Simulation summary

crystal & symmetry & system & theory & remark & result \\
\hline
hydroxylated β-Ga2O3(010), with 5.8 terminal OH and 5.8 bridging OH per nm² & - & surface Ga atom (bonded to 4 O, and to 2 O of the adsorbate; 1.9 Å below the adsorbate-free surface's top heavy atom) beside the adsorbed product of the step OH* + HCOOH → O2CH* + H2O, coverage 0.73 per nm² & PBEsol ΔSCF on r2SCAN+rVV10 geometries & its lab check passed, but had no case like this; the product may have lower forms & core-level Ga 2p3/2 binding-energy shift (relative to the substrate's own line) 0.17 eV \\
polar orthorhombic (Pca21) ZrO₂ with Mg on 6.25% of the cation sites and W on 6.25% of the cation sites & - & 0 GPa, Zr₂₈Mg₂W₂O₆₄ quasirandom supercell, single configuration & r2SCAN+rVV10 & not checked against measurements & mean optical permittivity 5.09 \\
polar orthorhombic (Pca21) Hf0.5Zr0.5O2 with Be on 3.12% of the cation sites and compensating vacancies on 1.56% of the O sites & - & (001) film at +2% biaxial strain, one quasi-random Zr16Hf15BeO63 cell, uniform polarization reversal with the polar and spacer layers swapping roles & r²SCAN & not checked against measurements & switching barrier 22.2 meV per formula unit; energy of the reversed state relative to the start, with the dopants left in place -4.8 meV per formula unit; spontaneous polarization (half the charge switched along c) 37.6 μC/cm² \\
O interstitial near the Al₂SiO₅/GaN(0001) interface & - & 3.1 Å into the amorphous Al2SiO5 from interface 2, the N face, (000-1), of GaN against Al2SiO5, bonded to 1 Al + 1 O at charge +1, bonded to 1 Al + 1 Si at charge -2 & HSE & one site in one model; includes a wider rearrangement of the stack; the defect moves or rebonds away from this site; this method missed its lab check & transition level above valence band of GaN (0/-2) 1.90 eV; transition level below conduction band of GaN (0/-2) 1.31 eV; transition level above valence band of amorphous Al2SiO5 (0/-2) 2.80 eV; transition level below conduction band of amorphous Al2SiO5 (0/-2) 2.91 eV \\
Ni-Al compound NiAl & Pm-3m, #221 & (112)[11-1] shear loading, all other σij = 0 & r²SCAN & this method missed its lab check; in r2SCAN an instability sets in before the peak & ideal shear strength (first peak of the true stress) 18.2 GPa; ratio of the ideal strength to the shear modulus 0.333 \\
amorphous In-Ga-Zn oxide (In:Ga:Zn = 1:3:2) & - & O atom (bonded to 2 Ga and 1 Zn; 2.78 Å from the defect) (the higher in shift of 2 such) at interstitial H (charge +1; as a hydroxyl; nearest metals Ga at 2.3 Å, Ga at 2.4 Å, Zn at 2.5 Å, Zn at 2.9 Å and Ga at 3.1 Å) & r²SCAN & not checked against measurements; a learned potential made the glass; includes a lasting rearrangement of the glass; without the cell's charged background, about 0.2 eV higher per unit of positive charge; with the core hole its sign may differ & initial-state O 1s binding-energy shift (relative to its element's mean in the defect-free film) 0.27 eV; initial-state O 1s binding-energy shift (relative to the same atom without the defect) 0.06 eV \\
4H-SiC & - & nearest-neighbor P_Si–Ti_Si pair, 4H polytype, charge 0, spin 1/2, on the quasi-cubic site of Si and the quasi-cubic site of Si, about C1 symmetry, nucleus: P with 4 C at 1.75 to 1.83 Å, part of the defect, 3.16 Å from the atom with the most spin & HSE & - & net spin on the atom (in its Voronoi cell) 0.015 electrons; net s spin on the atom (in its PAW sphere) 0.006 electrons; net p spin on the atom (in its PAW sphere) 0.007 electrons; net d spin on the atom (in its PAW sphere) 0.001 electrons \\
atomic Cl adsorbed on Co/Si-terminated CoSi(100) precovered with 3.4 N(CH3)2 per nm² & - & 1.17 nm² cell & rev-vdW-DF2 & - & shortest bond from adsorbate Cl to surface Co 2.27 Å \\
HfH₃Cl + H₂ → HfH₄ + HCl (gas-phase protonolysis) & - & - & PBE0-D3(BJ)//ωB97X-D3(BJ) & the same calculation in ωB97M-V missed its lab check on transition metals' reaction enthalpies & reaction enthalpy at 298 K 211.1 kJ/mol \\
reactant complex of the gas-phase ligand exchange Ru(acac)3 + BH3 → RuH(acac)2 + BH2OC(CH3)(CHC(CH3)(O)) & - & doublet; acac: acetylacetonate & ωB97X-D3(BJ) & - & entropy at 298 K and 1 bar relative to the separated reactants -156.2 J/(mol K); total Hirshfeld charge on the first reactant's atoms 0.38 e; net spin population on the first reactant's atoms 0.99 \\
initially bare Cu(110), then modified (added N: 16.7 per nm²) & - & recoil ejection of N from the surface, kick along the outward normal to the N atom, which has 4 N-Cu bonds to the surface and lies 0.05 Å below the highest atom, 0.72 nm² cell at 0 K, one trajectory after a recoil of 6.146 eV & r2SCAN molecular dynamics & - & gain in potential energy (at 6.02 fs) 0.98 eV; gain in potential energy (at 12.94 fs) 2.62 eV; gain in potential energy (at 20.2 fs) 3.88 eV; gain in potential energy (at 32.44 fs) 4.71 eV; gain in potential energy (at 48.85 fs) 5.21 eV; gain in potential energy (at 71.31 fs) 5.73 eV \\
CH₃OH* → CH₃* + OH* on CH₂CHCH₂-precovered Ir(211) (1.8 CH₂CHCH₂/nm²) & - & cell cross-section 1.09 nm^2 & optB88-vdW//rev-vdW-DF2 & the same calculation in rev-vdW-DF2 missed its lab check on clean surfaces' barriers & activation barrier from the adsorbed reactant 1.42 eV; reverse activation barrier from the separately adsorbed products 2.44 eV; energy of the transition state relative to the gas-phase reactant 0.63 eV; energy of the transition state less that on the clean surface, both relative to the gas 0.12 eV \\
In-Ga-Zn oxide (amorphous, 1:4:1 metal atomic ratio) & - & O atom (bonded to 3 Ga; 3.33 Å from the defect) at interstitial H (charge -1; as a hydroxyl; nearest metals Zn at 2.4 Å, Ga at 2.4 Å, Ga at 2.4 Å, Ga at 2.5 Å and Ga at 2.7 Å) & r²SCAN & not checked against measurements; a learned potential made the glass; metals trap two of the electrons, and in HSE06 such forms are almost never as stable as charge +1; includes a lasting rearrangement of the glass; without the cell's charged background, about 0.2 eV higher per unit of positive charge; with the core hole its sign may differ & initial-state O 1s binding-energy shift (relative to its element's mean in the defect-free film) -0.31 eV; initial-state O 1s binding-energy shift (relative to the same atom without the defect) -0.62 eV \\
Zr_Nb defect 4.1 Å beneath the Si-terminated (10-12) surface of NbSi₂ & - & - & BEEF-vdW on rescaled rev-vdW-DF2 geometries & the same calculation in rev-vdW-DF2 missed its lab check on pure metals & substitution energy (Zr taken from solid Zr, Nb returned to solid Nb) 0.24 eV \\
C-type Y₂O₃ & - & nearest-neighbor F_O–N_O pair, q = 0 & r²SCAN & such values missed their lab check & initial-state O 1s binding-energy shift from the perfect crystal (one atom 2.8 Å from the defect's centre) 0.05 eV; initial-state O 1s binding-energy shift from the perfect crystal (one atom 2.9 Å from the defect's centre) 0.07 eV; initial-state O 1s binding-energy shift from the perfect crystal (one atom 3.0 Å from the defect's centre) 0.06 eV; initial-state O 1s binding-energy shift from the perfect crystal (one atom 3.1 Å from the defect's centre) -0.09 eV; initial-state O 1s binding-energy shift from the perfect crystal (one atom 3.4 Å from the defect's centre) 0.02 eV; initial-state O 1s binding-energy shift from the perfect crystal (one atom 3.7 Å from the defect's centre) 0.02 eV \\
amorphous form of In₂O₃ & - & metal with a share of the trapped electrons at an O vacancy (charge 0) & HSE06 on r2SCAN geometries & such values missed their lab check, which had only other elements; a learned potential made the glass; most sites may ionize in a larger cell; some sites aren't minima in HSE06; some sites include a lasting rearrangement of the glass & size of the quadrupole coupling C_Q of ¹¹⁵In (mean over 37 sites where that is In) 218 MHz; size of the quadrupole coupling C_Q of ¹¹⁵In (lowest of 37 sites where that is In) 74 MHz; size of the quadrupole coupling C_Q of ¹¹⁵In (highest of 37 sites where that is In) 476 MHz; scatter (1σ) of the size of the quadrupole coupling C_Q of ¹¹⁵In (over 37 sites where that is In) 83 MHz; size of the quadrupole coupling C_Q of ¹¹⁵In (mean over the 5 sites where it's bonded to 3 O) 269 MHz; size of the quadrupole coupling C_Q of ¹¹⁵In (mean over the 21 sites where it's bonded to 4 O) 228 MHz \\
Si–C cleavage reaction of SiF₃-CH₂CH₂SiH₃ (a cluster modeling SiC or SiCO) with HF in water & - & associative pathway, 3 additional explicit waters, etchant concentration 1 mol/L & PBE0-D3(BJ)/SMD//B3LYP-D4 & this method missed its lab check; the change with temperature is unreliable & log10 of the Eyring rate per bond in s⁻¹ (80 °C, 1 mol/L of etchant) -8.4 \\
monoclinic ZrO2 & P21/c & Cl on O's site next to interstitial F, charge +1, spin 1/2, on the O site with 3 Zr at a mean 2.09 Å, about C1 symmetry, nucleus: Zr with 7 O at 2.06 to 2.26 Å, 2.26 Å from the atom with the most spin & HSE & this charge is never the stable one; the isotropic part lacks core polarization & axial ⁹¹Zr hyperfine coupling b (A∥ = a + 2b) 0.44 MHz \\
rutile GeO₂ & - & nearest-neighbor Al_Ge–V_O pair, charge 0, spin 1/2, about C2v symmetry, nucleus: O with 3 Ge at 1.88 to 1.91 Å, 3.28 Å from the atom with the most spin, mean of 4 alike & HSE & this charge is never the stable one & principal ¹⁷O hyperfine value (smallest in size) -4.76 MHz; principal ¹⁷O hyperfine value (middle in size) -4.81 MHz; principal ¹⁷O hyperfine value (largest in size) -8.46 MHz; core-polarization part of the isotropic ¹⁷O hyperfine coupling 0.83 MHz \\
insertion channel of the gas-phase SiF₂ + MoBr₄ reaction leading to Mo(SiBrF₂)Br₃ & - & - & ωB97M-V//ωB97X-D3(BJ) & - & Eckart tunneling factor at the highest transition state (100 °C) 1; Eckart tunneling factor at the highest transition state (200 °C) 1; Eckart tunneling factor at the highest transition state (300 °C) 1; Eckart tunneling factor at the highest transition state (400 °C) 1 \\
Ta₂Si (tantalum silicide) & I4/mcm, #140 & freestanding 1.03 nm thick membrane with (100) surface orientation, made, 10 atomic layers, Si-terminated on both sides, T = 300 K, transport along [010] & r²SCAN & not checked against measurements & ballistic conductance per width 3.84 G₀/nm; ballistic conductance per cross-sectional area 0.289 ×10¹⁵ S/m²; ratio to the bulk's ballistic conductance per area 0.703; ratio to the bulk's conductivity (at the same constant relaxation time) 0.585 \\
bare silicon (111) in the adatom and rest-atom (2×2) reconstruction & - & Cl atom (bonded to Hf, and to Si of the surface) of intact adsorbed HfCl4, adsorption density 0.65 nm⁻² & HSE06 ΔSCF on r2SCAN+rVV10 geometries & not checked against measurements; the real surface's full reconstruction is left out; partly dissociated, with a bond stretched by over 18%; at best metastable, as a reacted form is lower & core-level Cl 2p3/2 binding-energy shift (relative to Cl bonded to Hf in gaseous HfCl4) -2.03 eV \\
wurtzite GaN & - & nearest-neighbor Be_Ga–Ca_Ga pair, charge -1, spin 1/2, about C1 symmetry, nucleus: Ga with 4 N at 1.94 to 1.96 Å, 3.25 Å from the atom with the most spin & r2SCAN on HSE06 geometries & - & quadrupole coupling eQVzz/h of ⁶⁹Ga -8.44 MHz; net spin on the atom (in its Voronoi cell) -0.003 electrons \\
hafnon (HfSiO₄) & - & Fe_Hf defect, charge 0, spin 3, about C1 symmetry, nucleus: Si with 4 O at 1.59 to 1.67 Å, 3.28 Å from the atom with the most spin & DD-PBE0 on HSE06 geometries & the ground state is unsure & net spin on the atom (in its Voronoi cell) -0.010 electrons \\
single N-for-Sc substitution in the terminating Sc plane of ScSi(010) & - & c shortest, b longest axis, N relaxes away from the substitutional position & BEEF-vdW on rescaled rev-vdW-DF2 geometries & the same calculation in rev-vdW-DF2 missed its lab check on pure metals; metastable, as the impurity lies lower away from the site; reference state: run without spin, though it may be magnetic; reference state: metastable, as the impurity lies lower away from the site & segregation energy (from the like site 4.8 Å deep, negative if this site is favored) -1.44 eV \\
SiO2 on relaxed Si0.25Ge0.75(001) & - & added F atom (bonded to 1 Ge at 1.76 Å; 0.2 Å into the amorphous SiO2 from the interface) at a Ge dangling bond (backed by two Si and one Ge) with added F (charge 0; 0.6 Å into the Si0.25Ge0.75 from the interface) in a stack & r2SCAN ΔSCF on HSE06 geometries & atoms' shifts narrowly missed their lab check; one small model of the interface; the alloy is an ordered stand-in & core-level F 1s binding energy (from the valence band maximum of Si0.25Ge0.75, calibrated to one measured line) 684.04 eV \\
In-Ga-Zn oxide (amorphous, 2:1:3 metal atomic ratio) & - & O atom (bonded to 1 In and 3 Zn; 3.12 Å from the defect) at an O vacancy (charge +2; the missing O was bonded to 3 In and 1 Zn; nearest metals In at 2.3 Å, In at 2.3 Å, In at 2.4 Å, Zn at 2.8 Å and Zn at 3.3 Å) & LAK on r2SCAN geometries & such values missed their lab check; a learned potential made the glass & quadrupole coupling C_Q of ¹⁷O -1.80 MHz \\
O vacancy occupied by a single H atom in a-SnO₂ & - & Sn–H–Sn bridge in charge state +1, bonds of 1.73 and 2.20 Å, min. H···O separation 2.36 Å & r²SCAN & a learned potential made the glass; this method's wavenumbers just missed their lab check & highest harmonic wavenumber of H 1772 cm-1; Bader charge of H -0.43 e \\
α-cristobalite SiO2(101) with 4.9 single silanols per nm² & - & band of the antisymmetric C-H stretch of CH3 bonded to O (6 modes per cell) at the reacting site after the step O-H* + Si(nPr)(OMe)3 → O-Si(OMe)3* + C3H8, 1.6 nm² cell & r2SCAN+rVV10 & not checked against measurements; the product may have lower forms & infrared intensity (per cell, field normal to the surface) 31 km/mol \\
GaAs (gallium arsenide) & F-43m, #216 & periodically ordered alloy containing 1 Mn_Ga per 8 Ga lattice sites, neutral Ga₇MnAs₈ supercell, space group F-43m, uniaxial tension along [111], all other stress components relaxed & RPBE & - & true tensile stress (at 1% tensile strain) 0.94 GPa; true tensile stress (at 2.5% tensile strain) 2.26 GPa; true tensile stress (at 5% tensile strain) 4.31 GPa; true tensile stress (at 7.5% tensile strain) 6.16 GPa; true tensile stress (at 10% tensile strain) 7.73 GPa; true tensile stress (at 12.5% tensile strain) 8.91 GPa \\
isolated Ga atom dissolved interstitially in an amorphous Si-rich SiN:H dielectric (H atomic fraction 13%) & - & most stable site in each amorphous cell, cell-averaged & DD-PBE0 on r2SCAN geometries & not checked against measurements; the glass is a bond-switching model; a charge between them is left out, as it didn't stay on the guest & transition level above valence band (+3/+1) 0.22 eV \\
OH/H-terminated Ge(100)-(2×1), one of each per dimer, with all OH groups on the same side of the dimer row & - & reaction O-H* + AlMe2(OiPr) → O-AlMe(OiPr)* + CH4 (first ligand exchange), periodic surface cell, 1.28 nm² & ωB97M-V//r2SCAN+rVV10 & r2SCAN+rVV10 missed its lab check on barriers & activation barrier (from the adsorbed state) 1.14 eV; transition-state energy (relative to the separated reactants) -0.83 eV; reverse barrier (from the adsorbed products) 1.43 eV \\